Simulation summary

With optB86b-vdW, we obtain for PdFr$_{2}$H$_{6}$ (Fm$\bar{3}$m, no. 225) (at 4 GPa) a volume of 17.0 Å³ per atom.
With PBEsol, we obtain for Zr$_{4}$SiGe$_{3}$Te$_{2}$Se$_{2}$ (Fmm2, no. 42) a volume of 19.9 Å³ per atom.